Computed values

Zr5Ti7O24 in Pc, neutral Ti vacancy, Ti-rich by r2SCAN meta-GGA → ΔEf 13.42 eV
monoclinic yttrium scandium oxide (Y₄Sc₂O₉) in C2/m, (201̄) facet by r2SCAN meta-GGA → IE (semilocal DFT) 6.70 eV, electron affinity at the semilocal level 2.46 eV
Mg13Mn17O48 in P-1 by r²SCAN+U → ΔEf -2.24 eV/atom
LaNbO4 in Cmc21 by DD-r²SCANH with spin-orbit coupling → DD-r2SCANH minimum direct gap minus fundamental gap 0.18 eV
tetragonal ordered In₀.₅Al₀.₅N in I4̄2d by r²SCAN+rVV10 → crystallographic density Dx 5.58 g/cm3, decomposition energy (negative if stable) 31 meV atom⁻¹, cohesive energy Ec 4.88 eV/atom
Na2LiAl13Te20 in P1 by r2SCAN meta-GGA → ΔEf -0.63 eV/atom
rhombohedral intermetallic Pt₃Au in R3̄m by r2SCAN meta-GGA (remark: the magnetic order is undecided) → maximum local magnetic moment 0.22 Bohr magnetons, volume magnetization μ0M 0.06 T, magnitude of the spin polarisation P at the Fermi energy 10 %, FM stabilisation energy against the most favourable competing order 0.0 meV per magnetic atom
rhombohedral potassium zirconium nitride (KZr₃N₄) in R3̄m by r²SCAN+rVV10 → shear modulus 100 GPa, E-modulus 249 GPa